DFT results

r2SCAN+rVV10 with HSE06 band edges predicts that a missing tellurium atom (v_{Te}) in stannite Cu2HgSiTe4 (growth conditions most conducive to defect formation) has a formation energy with Fermi level at valence band top (charge -2) of 3.21 eV.
r2SCAN+rVV10 gives C2H4LiO5P (021) (P21/c) (terminated by half a layer of H, with LiO beneath, from the bulk band edges) an electron affinity of 1.54 eV.